Within HISS, a regular Si atom (as a self-trapping site) near the interface of monoclinic HfO2(001) on amorphous SiO2 (0.6 Å into the amorphous SiO2 from interface 1, at a site bonded to 4 O) (remark: one site in one model; a metastable level in HSE06; the carrier is trapped on other atoms nearby; involves a charge at which the stack's own anions bond to each other; the same calculation in HSE06 missed its lab check) is found to have a trap energy above the monoclinic HfO<sub>2</sub> valence band, +2/+1 transition of 1.89 eV.